Calculated properties

ωB97M-V/SMD//B3LYP-D4 with 12 explicit outer waters gives the half-reaction [WO<sub>2</sub>F<sub>3</sub>(H<sub>2</sub>O)]⁻(aq) + e⁻ ⇌ [WOF<sub>3</sub>(OH)<sub>2</sub>]²⁻(aq) (remark: the method's mean absolute error on like measurements is 0.19 V) a standard half-cell reduction potential versus SHE of -0.93 V. HSE06 on r2SCAN+rVV10 geometries predicts that V_O point defect at the 180° DW on (010) in o-HfO<sub>2</sub> (Pca2_1) (with the tetragonal pattern kept and the polar layers in register, at -1% biaxial strain across the polar axis, charge 0, defect at (0.25, 0.75, 0.25) of the non-polar parent's cell, 3-fold O site, one defect per 53 Å² of wall, wall moving with oxygen staying in its cation tetrahedron) (remark: not checked against measurements) has an easier-direction activation barrier for a domain-wall step across the defect of 0.084 eV, a harder-direction activation barrier for a domain-wall step across the defect of 0.084 eV, an overall migration barrier of the domain wall past the defect in the easier direction of 0.266 eV, an overall energy barrier for the domain wall to pass the defect, harder direction of 0.267 eV and a domain-wall motion barrier without the defect, for the same wall area of 0.193 eV.